First-principles data

Within r2SCAN+D3(BJ), 4H-tin disulfide is found to have a unit cell dimension a of 3.659 Å, a c-axis length of 11.90 Å, a ρ_calc of 4.401 g/cc, a mean nearest-neighbor separation of 2.569 Å, a smallest first-neighbour distance of tin of 2.568 Å and a longest center-to-vertex distance in the Sn coordination polyhedron of 2.569 Å. In the lab, it shows a = 3.65, c = 11.8 Å (berndtite-4H). In the lab, SnS2 (P-3m1) shows a density of 4.5 g/cm³ (288 to 298 K).